| formula | symmetry | system | functional | mean distance to the nearest neighbour [Å] | distance between the film's outermost nuclei [Å] | shortest distance between two atoms [Å] |
|---|---|---|---|---|---|---|
| rhombohedral chromium aluminum carbide Cr2AlC | R3m | (11-20)-oriented surface, 8.4 Å film | PBEsol | 2.070 | 7.128 | 1.868 |
| scheelite-type YVO4 | I41/a | (101)-oriented surface, 9.1 Å film | HSE06 | 1.786 | 8.166 | 1.659 |
| Ba4Sr3Ca2 | C2/m | (010) surface, 10.0 Å film | r2SCAN | 4.045 | 6.956 | 3.924 |
| tetragonal Ta-W-Mo compound Ta5WMo4 | P4/mmm | (110)-oriented surface, 6.8 Å film | r2SCAN | 2.750 | 4.515 | 2.733 |